crystal & system & method & remark & reverse barrier height measured from the adsorbed product state [eV] \\
\hline
a-SiO$_{2}$ with 4.1 surface OH sites per nm² & etch step (*O)2SiF2 + HF(g) + MeOH(g) → (*O)SiF3 + *OH + CH3OH(g) (HF breaking the Si-O back bond, with MeOH as the proton's relay; once the site has reacted with 1 HF), at the Si that starts bonded to F at 1.57, F at 1.58, O at 1.60 and O at 1.61 Å, whose 1.61 Å bond breaks, 1.45 nm² cell & HSE06-D3(BJ)//r2SCAN+rVV10 with a CCSD(T) cluster correction & r2SCAN+rVV10 missed its lab check on barriers; a higher saddle may lie on the way; one patch of a glass that a learned potential made; one site of one small amorphous model; the surface is metastable, as it has a lower form & 0.31 \\